Calculated properties

Q: What does r2SCAN meta-GGA give for substitutional Zn on Ti sites at the (131) twin boundary in C54 TiSi2 (1.37 at./nm² of solute, a < b < c)?
A: The minimum Zn-Si distance is 2.49 Å, the minimum Zn-Ti distance is 2.89 Å, the Bader charge on the zinc solute is 0.20 e and the grain boundary expansion relative to the clean boundary, measured along the boundary normal is 0.05 Å.